Ba6Rh2AsI3 (space group C2/m, #12) by r2SCAN+rVV10 => electric field gradient (EFG) V_zz at rhodium nuclei -0.89 ×10²¹ V/m², asymmetry parameter η of the Rh EFG tensor 0.05, electric field gradient (EFG) V_zz at arsenic nuclei 4.06 ×10²¹ V/m², asymmetry parameter η of the As EFG tensor 0.04, unsigned quadrupole coupling constant (QCC) of As 30.6 MHz, highest pure quadrupole resonance frequency of arsenic 15.3 MHz
CoScO3 perovskite by r2SCAN+U => electric field gradient (EFG) V_zz at cobalt nuclei -1.25 ×10²¹ V/m², asymmetry parameter η of the Co EFG tensor 0.89, unsigned quadrupole coupling constant (QCC) of Co 12.6 MHz, highest pure quadrupole resonance frequency of cobalt 2.48 MHz, electric field gradient (EFG) V_zz at scandium nuclei -4.36 ×10²¹ V/m², asymmetry parameter η of the Sc EFG tensor 0.60
KGaP2S7 (space group C2, #5) by r2SCAN => electric field gradient (EFG) V_zz at potassium nuclei 1.34 ×10²¹ V/m², asymmetry parameter η of the K EFG tensor 0.51, unsigned quadrupole coupling constant (QCC) of K 1.95 MHz, highest pure quadrupole resonance frequency of potassium 1.02 MHz, electric field gradient (EFG) V_zz at gallium nuclei -2.13 ×10²¹ V/m², asymmetry parameter η of the Ga EFG tensor 0.16
BaSrMgSbAs (space group Cmc2_1, #36) by r2SCAN+rVV10 => electric field gradient (EFG) V_zz at barium nuclei 8.54 ×10²¹ V/m², asymmetry parameter η of the Ba EFG tensor 0.86, unsigned quadrupole coupling constant (QCC) of Ba 48.8 MHz, highest pure quadrupole resonance frequency of barium 27.2 MHz, electric field gradient (EFG) V_zz at strontium nuclei 4.48 ×10²¹ V/m², asymmetry parameter η of the Sr EFG tensor 0.47
PrNi2Sn2 (space group I4/mmm, #139) by r2SCAN => electric field gradient (EFG) V_zz at nickel nuclei 0.10 ×10²¹ V/m², asymmetry parameter η of the Ni EFG tensor 0.00, unsigned quadrupole coupling constant (QCC) of Ni 0.384 MHz, highest pure quadrupole resonance frequency of nickel 0.192 MHz, electric field gradient (EFG) V_zz at tin nuclei 13.3 ×10²¹ V/m², asymmetry parameter η of the Sn EFG tensor 0.00
Hf2AlGe4 (space group P-4m2, #115) by r2SCAN => electric field gradient (EFG) V_zz at hafnium nuclei -6.20 ×10²¹ V/m², asymmetry parameter η of the Hf EFG tensor 0.78, unsigned quadrupole coupling constant (QCC) of Hf 505 MHz, highest pure quadrupole resonance frequency of hafnium 101 MHz, electric field gradient (EFG) V_zz at aluminum nuclei -0.14 ×10²¹ V/m², asymmetry parameter η of the Al EFG tensor 0.00
AgCuRuF6 (space group P42nm) by r2SCAN => electric field gradient (EFG) V_zz at ruthenium nuclei 12.9 ×10²¹ V/m², asymmetry parameter η of the Ru EFG tensor 0.99, unsigned quadrupole coupling constant (QCC) of Ru 144 MHz, highest pure quadrupole resonance frequency of ruthenium 38.0 MHz
Sc2PdO (space group C2/m, #12) by r2SCAN => electric field gradient (EFG) V_zz at oxygen nuclei 1.62 ×10²¹ V/m², asymmetry parameter η of the O EFG tensor 0.25, unsigned quadrupole coupling constant (QCC) of O 1.00 MHz, highest pure quadrupole resonance frequency of oxygen 0.297 MHz
Tl6TeO12 (space group R-3) by r2SCAN => electric field gradient (EFG) V_zz at thallium nuclei -32.2 ×10²¹ V/m², asymmetry parameter η of the Tl EFG tensor 0.22, electric field gradient (EFG) V_zz at tellurium nuclei 1.33 ×10²¹ V/m², asymmetry parameter η of the Te EFG tensor 0.00
MnCo2 (space group Cmmm, #65) by r2SCAN => electric field gradient (EFG) V_zz at manganese nuclei 0.55 ×10²¹ V/m², asymmetry parameter η of the Mn EFG tensor 0.67, unsigned quadrupole coupling constant (QCC) of Mn 4.40 MHz, highest pure quadrupole resonance frequency of manganese 1.23 MHz
CaCe2PN5 (space group I4/mcm) by r2SCAN => electric field gradient (EFG) V_zz at calcium nuclei -2.20 ×10²¹ V/m², asymmetry parameter η of the Ca EFG tensor 0.00, unsigned quadrupole coupling constant (QCC) of Ca 2.17 MHz, highest pure quadrupole resonance frequency of calcium 0.465 MHz, electric field gradient (EFG) V_zz at phosphorus nuclei -1.41 ×10²¹ V/m², asymmetry parameter η of the P EFG tensor 0.00
Cs2SnAs2 (space group Ibam, #72) by r2SCAN+rVV10 => electric field gradient (EFG) V_zz at arsenic nuclei -20.9 ×10²¹ V/m², asymmetry parameter η of the As EFG tensor 0.58, unsigned quadrupole coupling constant (QCC) of As 157 MHz, highest pure quadrupole resonance frequency of arsenic 82.9 MHz
YHfCoAs2 (space group P6_3mc, #186) by r2SCAN => electric field gradient (EFG) V_zz at yttrium nuclei -0.89 ×10²¹ V/m², asymmetry parameter η of the Y EFG tensor 0.00, electric field gradient (EFG) V_zz at hafnium nuclei 6.79 ×10²¹ V/m², asymmetry parameter η of the Hf EFG tensor 0.00, unsigned quadrupole coupling constant (QCC) of Hf 553 MHz, highest pure quadrupole resonance frequency of hafnium 119 MHz
YAgTe2 (space group C2, #5) by r2SCAN+rVV10 => electric field gradient (EFG) V_zz at silver nuclei 6.21 ×10²¹ V/m², asymmetry parameter η of the Ag EFG tensor 0.81, electric field gradient (EFG) V_zz at yttrium nuclei -2.04 ×10²¹ V/m², asymmetry parameter η of the Y EFG tensor 0.43
La2Ti3O9 (space group P6_3/m, #176) by r2SCAN => electric field gradient (EFG) V_zz at lanthanum nuclei 6.85 ×10²¹ V/m², asymmetry parameter η of the La EFG tensor 0.00, unsigned quadrupole coupling constant (QCC) of La 34.1 MHz, highest pure quadrupole resonance frequency of lanthanum 7.31 MHz, electric field gradient (EFG) V_zz at titanium nuclei 6.06 ×10²¹ V/m², asymmetry parameter η of the Ti EFG tensor 0.04
Pd2Pt6Cu (space group P-6m2) by r2SCAN => electric field gradient (EFG) V_zz at palladium nuclei -2.58 ×10²¹ V/m², asymmetry parameter η of the Pd EFG tensor 0.00, unsigned quadrupole coupling constant (QCC) of Pd 41.1 MHz, highest pure quadrupole resonance frequency of palladium 12.3 MHz, electric field gradient (EFG) V_zz at copper nuclei -1.36 ×10²¹ V/m², asymmetry parameter η of the Cu EFG tensor 0.00